First-principles data

Formula & Space group & System & Functional & Remark & Formation energy [eV per atom] & lab value \\
\hline
VTaO4 & P21 & - & SCAN & doubtful: it includes the strain energy of another functional's geometry & -2.93 & - \\
Cd3ZnS4 & P3m1 & - & MACE-MPA-0 (machine-learned potential) & - & -0.67 & - \\
orthorhombic TaZnB4 & Pmmm & - & r2SCAN+SOC & doubtful: it includes the strain energy of another functional's geometry & -0.16 & - \\
tetragonal ZrTi3Nb2N6 & P4/mmm & - & DFT-r2SCAN & - & -1.68 & - \\
TaNbW2S8 & Pmm2 & - & PBE+D3(BJ) & - & -1.04 & - \\
orthorhombic ZnSiO3 & Imm2 & started as Imm2 & DFT-PBEsol & - & -2.17 & ZnSiO3 (phase not stated): formation enthalpy -1260 kJ/mol (298 K) \\
Cu2HOI & Pnma & - & PBE+D4 & doubtful: it includes the strain energy of another functional's geometry & -0.39 & - \\
monoclinic RhCoCu4Al6 & P2/m & - & DFT-PBEsol & - & -0.29 & - \\
hexagonal Li2MnMo3O8 & P6_3mc & - & DFT-PBEsol & doubtful: it includes the strain energy of another functional's geometry & -2.16 & - \\
cubic LiIrIn2 & Fm-3m & - & vdW-DF & - & -0.24 & - \\
cubic K2LiSbI6 & Fm-3m & - & DFT (LDA) & - & -1.42 & - \\
orthorhombic In4Al2B2Sb3As5 & Amm2 & - & DFT (LDA) & - & 0.01 & - \\
monoclinic Ca4Se3Te & Cm & - & MACE-MPA-0+D3(BJ) (machine-learned potential) & - & -1.66 & - \\
hexagonal LiLa2ZnGa2 & P-6m2 & - & MACE-MPA-0 (machine-learned potential) & doubtful: it relaxed to a cell whose proportions differ from the given one's by over 8% & -0.46 & - \\
orthorhombic Mn6Pt5Co & Pmmm & - & DFT-PBE & doubtful & -0.28 & - \\
trigonal PbGeI6 & P312 & - & DFT (LDA) & doubtful: it includes the strain energy of another functional's geometry & -0.64 & - \\
CdHg5Te6 & P31m & - & DFT-PBEsol & - & -0.17 & - \\
tetragonal LiIn2Ge2 & I4_1/amd & - & PET-OMAD-S (machine-learned potential) & - & 0.04 & - \\
tetragonal Pt2GeSi & P4mm & - & DFT-PBEsol & - & -0.53 & - \\
monoclinic Cd3ZnO4 & C2/m & - & DFT (LDA) & doubtful: it includes the strain energy of another functional's geometry & -1.30 & - \\
rhombohedral Zr3SiO8 & R-3m & - & MACE-MPA-0 (machine-learned potential) & - & -3.03 & - \\
tetragonal Au2Sb & P4/nmm & - & DFT-PBEsol & - & 0.01 & - \\
monoclinic Hf2TiCrN4 & P2/m & - & DFT-PBEsol & doubtful: it includes the strain energy of another functional's geometry & -1.56 & - \\
trigonal In2AlAs3 & P3m1 & - & DFT-r2SCAN & - & -0.45 & - \\
trigonal InAlSb2 & P3m1 & - & PET-OMat-S (machine-learned potential) & - & -0.11 & - \\
Cd2HgS2Se & P3m1 & - & PET-OMAD-S (machine-learned potential) & - & -0.47 & - \\
orthorhombic Hf3CN2 & Cmcm & - & r2SCAN+rVV10 & doubtful: it includes the strain energy of another functional's geometry & -1.84 & - \\
LuTi5 & P6/mmm & - & MACE-MPA-0 (machine-learned potential) & doubtful: it relaxed to a cell whose proportions differ from the given one's by over 8% & 0.27 & - \\
orthorhombic TmMnB2 & Pnma & - & DFT-PBE & - & -0.27 & - \\
tetragonal Sc2InAlN4 & I-4m2 & - & PET-MAD-S 1.6 (machine-learned potential) & - & -1.34 & - \\
trigonal Ge3Si3N8 & P3 & - & DFT-PBEsol & doubtful & -0.65 & - \\
cubic NbV & Pm-3m & - & PET-OMat-S (machine-learned potential) & - & 0.06 & - \\